Simulation summary

Formula & Symmetry & System & Method & Remark & Surface energy γ [J m⁻²] \\
\hline
barium copper aluminum silicide BaCuAlSi2 & I-4m2 & (100)-oriented surface, 8.7 Å thick & r²SCAN+rVV10 & - & 1.0 \\
HfZr2Ag & P4/mmm & (110) surface, 4.4 Å film & r²SCAN+D3(BJ)-ATM & - & 1.8 \\
intermetallic Ti2VFe & P4/mmm & (110)-oriented surface, 4.1 Å thick & hybrid DFT (HSE06) & doubtful: it includes the strain energy of another functional's geometry & 2.4 \\
B19 MoRh & Pmma & (100) surface, 8.8 Å film & hybrid DFT (HSE06) & doubtful: it includes the strain energy of another functional's geometry & 2.5 \\